DFT results

compound	symmetry	case	functional	remark	surface energy per unit area [J/m^2]
Co4 Cu2 Ni1	R3m	(11-20) slab, 4.9 Å film	MACE-MPA-0 (machine-learned potential)	-	2.16
As1 Ga1 Ra1	P3m1	(11-20) slab, 8.7 Å film	HISS	doubtful: it includes the strain energy of another functional's geometry	0.39
Al2 Ga2 N1 P3	R3m	(11-20) slab, 7.3 Å film	SevenNet-0+D3(BJ) (machine-learned potential)	-	0.78
La1 Mg2 Y2	Cmcm	(001) slab, 11.0 Å film	mBEEF	doubtful: it includes the strain energy of another functional's geometry	0.89